Calculated properties

At the r2SCAN level, trinickel disulphide (R32) shows a resistivity ρ at 300 K of 18 μΩ·cm.

At the r2SCAN level, zirconium thallium carbide (P63/mmc) shows a resistivity ρ at 300 K of 15 μΩ·cm.

According to r2SCAN, Tb2IrZn (P21/m) has a resistivity ρ at 300 K of 47 μΩ·cm.

At the r2SCAN level, Hf2CN (R-3m) shows a resistivity ρ at 300 K of 11 μΩ·cm.

According to PBEsol, Ni6Zn5Al (P2/m) has a resistivity ρ at 300 K of 4 μΩ·cm.

According to r2SCAN, Y3BiSe2 (P-3m1) has a resistivity ρ at 300 K of 58 μΩ·cm.

According to PBEsol, anti-CdI2-type dititanium monoxide has a resistivity ρ at 300 K of 23 μΩ·cm.

At the r2SCAN level, LaIr2As2 (P4/nmm) shows a resistivity ρ at 300 K of 54 μΩ·cm.

According to r2SCAN, YIrSi (Pnma) has a resistivity ρ at 300 K of 55 μΩ·cm.

According to r2SCAN, La5Pt2Al3 (Cmcm) has a resistivity ρ at 300 K of 212 μΩ·cm.

At the r2SCAN level, NdZrH4 (P4/mmm) shows a resistivity ρ at 300 K of 19 μΩ·cm.

According to r2SCAN, ScPtIn (P-62m) has a resistivity ρ at 300 K of 51 μΩ·cm.